Q: What does HISS give for interstitial O near the interface of amorphous HfO2 on amorphous InGaZn4O7 (1.0 Å into the amorphous InGaZn4O7 from interface 2, bonded to 2 O at charge +2, bonded to 2 Hf + 1 Zn at charge -2) (remark: one site in one model; the defect moves or rebonds away from this site; the same calculation in HSE06 missed its lab check)?
A: The +2/0 trap level above the valence band edge of amorphous InGaZn4O7 is 1.42 eV.

Q: What does DFT (r2SCAN) give for substitutional nitrogen (N_O) near the interface in an amorphous Al2O3-on-InGaZn4O7 stack, both layers amorphous (layer: amorphous Al2O3, distance from interface 1: 2.3 Å, bonded atoms: 4 Al) (remark: one site in one model; a metastable level in HSE06; the glass itself may hold the carrier; the same calculation in HSE06 missed its lab check)?
A: The +1/0 trap level above the valence band edge of amorphous InGaZn4O7 is 0.69 eV.